DFT results

DFT (r2SCAN) run on Sc2Si4O11 (C2/c) finished: formation enthalpy = -3.3 eV per atom
DFT (r2SCAN) run on NaSrTaWO6 (P4mm) finished: formation enthalpy = -2.7 eV per atom
DFT (r2SCAN) run on hexagonal Re2Sc (P63/mmc) finished: formation enthalpy = -0.4 eV per atom
hybrid DFT (HSE06) run on cubic Rb4Sb14Zn9 (P23) finished: formation enthalpy = -0.2 eV per atom
DFT (r2SCAN) run on orthorhombic B4MnSm (Cmmm) finished: formation enthalpy = -0.6 eV per atom
DFT (r2SCAN) run on trigonal AlAs2Ge2LiSi5 (P3m1) finished: formation enthalpy = -0.2 eV per atom
r²SCAN+U run on orthorhombic BFO (BiFeO3) (Pna21) finished: formation enthalpy = -1.5 eV per atom
HSE06+D3 run on rhombohedral Bi2Li5MgSbSr (R3m) finished: formation enthalpy = -0.8 eV per atom